Simulation summary

1. Al2SiO5(101) covered by Ni(111): r2SCAN+rVV10 interfacial distance 1.60 angstrom